Simulation summary

NaCl-type SrSe, (100) facet, SrSe-terminated, with SrSe beneath, from the bulk band edges
functional: r²SCAN+rVV10
E_vac − E_VBM: 4.8 eV

orthorhombic ScInO3 [Pnma], (121) facet, O-terminated, with 3 O beneath, from the bulk band edges
functional: r²SCAN
E_vac − E_VBM: 6.7 eV

Ruddlesden-Popper SrLa2Al2O7 [I4/mmm], (101) surface, ending in half a plane of Sr over O, from the bulk band edges
functional: r²SCAN
E_vac − E_VBM: 3.8 eV

triclinic K2Ni(H2P2O7)2·2H2O [P-1], (100) facet, terminated by H (out of HO), with O (out of HO) and K beneath, from the bulk band edges
functional: HSE06
E_vac − E_VBM: 7.3 eV

tetragonal BaSe3 [P-42_1m], (100) facet, Se-terminated, with BaSe beneath, from the bulk band edges
functional: r²SCAN+rVV10
E_vac − E_VBM: 5.6 eV

triclinic CuAlCOCl4 [P-1], (001) facet, terminated by 2 Cl, with CuAlCO beneath, from the bulk band edges
functional: r²SCAN+rVV10
E_vac − E_VBM: 6.8 eV

orthorhombic SrLuCuSe3 [Cmcm], (001) facet, terminated by a half-occupied layer of SrCuSe, with Se beneath, from the bulk band edges
functional: r²SCAN
E_vac − E_VBM: 4.8 eV

tetragonal Zn2SnSiAs4 [I-4], (110) facet, As-terminated, with ZnSi beneath, from the bulk band edges
functional: HSE06
E_vac − E_VBM: 5.5 eV

vacancy-ordered double perovskite Cs2HfI6, (110) facet, terminated by a half-occupied layer of I, with Cs2HfI2 beneath, from the bulk band edges
functional: r²SCAN+rVV10
E_vac − E_VBM: 6.1 eV

orthorhombic MgNb2O4 [Pbcm], (011) facet, terminated by a half-occupied layer of Nb, with 2 O beneath, from the bulk band edges
functional: HSE06
E_vac − E_VBM: 3.7 eV

triclinic Ca4GeN4 [P-1], (010) facet, Ca-terminated, with Ca and N beneath, from the bulk band edges
functional: r²SCAN
remark: The ionisation energy lies outside the usual range, so it may be wrong
E_vac − E_VBM: 1.7 eV

orthorhombic HfTiO4 [Cmmm], (110) facet, O-terminated, with Ti beneath, from the bulk band edges
functional: HSE06
E_vac − E_VBM: 8.5 eV